CdHo2Sb4 (space group P-4m2)
functional: r2SCAN+rVV10
mass per unit volume: 8.08 g/cm3
E_compound − E_competing phases: 52 meV atom⁻¹
density of states at the Fermi level: 0.30 per eV per atom

Ti3AlB4 (space group Pmmm)
functional: r²SCAN
mass per unit volume: 4.33 g/cm3
E_compound − E_competing phases: 38 meV atom⁻¹
E_coh per atom: 6.20 eV atom⁻¹
density of states at the Fermi level: 0.35 per eV per atom

ordered ZnSe0.8S0.2 (space group R3m)
functional: r²SCAN
mass per unit volume: 5.07 g/cm3
E_compound − E_competing phases: 8 meV atom⁻¹
E_coh per atom: 2.90 eV atom⁻¹

Ce4Te3S4 (space group C2)
functional: r2SCAN+rVV10
mass per unit volume: 6.08 g/cm3
E_compound − E_competing phases: 40 meV atom⁻¹
E_coh per atom: 5.36 eV atom⁻¹
density of states at the Fermi level: 0.17 per eV per atom